crystal, case, functional, remark, ¹⁷O NMR quadrupolar coupling parameter C_Q [MHz], EFG asymmetry parameter η
low-density amorphous InGaZnO4 (5.24 g/cm³), "O atom (neighbours Zn at 2.00 Å (which has 4 O), Zn at 2.02 Å (4 O), Zn at 2.08 Å (4 O), In at 2.15 Å (5 O); 2.62 Å from the defect) at interstitial H (charge -1; as H on metal; nearest metals Zn at 1.8 Å, In at 1.9 Å, Zn at 2.7 Å, Ga at 2.7 Å and In at 2.8 Å)", LAK on r2SCAN geometries, such values missed their lab check; a learned potential made the glass; usually not the lowest form at this charge; includes a lasting rearrangement of the glass, -1.20, 0.77